Calculated properties

Q: What does PBEsol+DMFT at 600 K with a fixed double counting, paramagnetic give for trigonal AgV<sub>3</sub>S<sub>6</sub> (P31m) (double counting: fixed, kelvin: 600)?
A: The charge gap of the paramagnetic DMFT solution is 0.0 eV, the DMFT mass renormalization is 1.9, the γ per formula unit (DMFT) is 81.3 mJ/(mol K²), the largest screened local moment along one axis from paramagnetic DMFT is 0.8 μ_B and the largest instantaneous local magnetic moment along one axis from DMFT is 1.95 μ_B.